First-principles data

1. BaHfSe3 [C2/c]: r²SCAN+rVV10 n(Ba 5p) per atom summed over filled states 6.0, occupied Ba 5p band center relative to the valence band maximum -13.25 eV, n(Hf 5d) per atom summed over filled states 2.7, n(Se 4p) per atom summed over filled states 4.8, occupied Se 4p band center relative to the valence band maximum -2.37 eV
2. GdZn2 [Imma]: DFT-r2SCAN average Bader volume of Gd 19.3 Å3, average Bader volume of Zn 20.5 Å3